First-principles data

NaCl-type indium monotelluride, +2.4% biaxial strain in the (111) plane, other dimensions held by WC => N(E) within ~0.2 eV of EF 0.528 states/eV per atom, mean carrier speed at the Fermi energy 8.929 10⁵ m/s
LaHgSbO (space group P4/nmm) by DFT (r2SCAN) => N(E) within ~0.2 eV of EF 0.060 states/eV per atom
rhombohedral Sc3C2 (space group R-3m, no. 166) by hybrid DFT (HSE06) => N(E) within ~0.2 eV of EF 0.196 states/eV per atom
cubic Ba2ZrNbO6 (space group Fm-3m, no. 225), at 6 GPa by TM => N(E) within ~0.2 eV of EF 0.209 states/eV per atom
tetragonal AgCoPd2As2 (space group P-4m2, no. 115), on the lattice of RhCoPd2As2 by DFT (r2SCAN) => N(E) within ~0.2 eV of EF 0.431 states/eV per atom, spin polarization near the Fermi level 24.60 %, largest atomic spin magnetic moment 1.466 μ_B
rhombohedral BaPtSn2 (space group R-3m, no. 166) by r²SCAN+SOC => N(E) within ~0.2 eV of EF 0.361 states/eV per atom, mean carrier speed at the Fermi energy 6.814 10⁵ m/s
La2InGa3Al4 (space group Amm2) by vdW-DF3-opt2 => N(E) within ~0.2 eV of EF 0.512 states/eV per atom
tetragonal PtNiAgAl3 (space group P4mm, no. 99) by r²SCAN-L => N(E) within ~0.2 eV of EF 0.304 states/eV per atom
Pd3Sn (space group Pmmn) by DFT (LDA) => N(E) within ~0.2 eV of EF 0.394 states/eV per atom
tetragonal TiNiCo5 (space group P4/mmm, no. 123) by AM05 => N(E) within ~0.2 eV of EF 1.359 states/eV per atom, spin polarization near the Fermi level -67.76 %, largest atomic spin magnetic moment 1.602 μ_B
Si4GeC3 (space group P-43m), +0.8% biaxial strain in the (001) plane by r²SCAN+D3(BJ) => N(E) within ~0.2 eV of EF 0.120 states/eV per atom, strain energy 1.571 meV per atom, avg. in-plane stress (+ = tension) 2.525 GPa
cubic Co4FeNi3 (space group Im-3m, no. 229) by DFT (LDA) => N(E) within ~0.2 eV of EF 1.740 states/eV per atom, spin polarization near the Fermi level -67.44 %, largest atomic spin magnetic moment 2.469 μ_B
Mg2Rh3In (space group Cmmm) by hybrid DFT (HSE06) => N(E) within ~0.2 eV of EF 0.314 states/eV per atom
rhombohedral Sc2In2S (space group R-3m, no. 166) by hybrid DFT (HSE06) => N(E) within ~0.2 eV of EF 0.488 states/eV per atom, VRH shear modulus G 29.09 GPa, E_Hill 76.50 GPa, elastic tensor component C11 109.7 GPa, elastic tensor component C12 29.07 GPa, elastic tensor component C13 51.45 GPa
Ca3AgMg2 (space group P4/mmm), on the lattice of Ca3AgIn2 by HSEsol => N(E) within ~0.2 eV of EF 0.664 states/eV per atom
monoclinic Ge7C (space group Cm, no. 8) by DFT (LDA) => N(E) within ~0.2 eV of EF 0.073 states/eV per atom